Computed values

formula & symmetry & case & method & remark & result \\
\hline
TaVC2 & #99 & - & DFT (PBEsol) & - & elastic constant C33 635.7 GPa; elastic constant C44 178.0 GPa; Poisson's ratio (Hill average) 0.226; longitudinal speed of sound in a polycrystal 7.580 km/s; transverse speed of sound in a polycrystal 4.509 km/s; elastic Debye temperature 689.7 K \\
Ag4C2S3O3 & #6 & - & BEEF-vdW & doubtful: it relaxed to a cell whose proportions differ from the given one's by over 8% & mean electron mass 0.71 m_e \\
ScBaGeF & #129 & biaxially strained by +2% in the (110) plane, cell otherwise fixed & DFT (PBEsol) & without LO-TO splitting & top optical phonon 248 cm-1 \\
Cu4As & I4/m & +2.4% uniaxial strain along [110] & r2SCAN meta-GGA & without LO-TO splitting & top optical phonon 205 cm-1 \\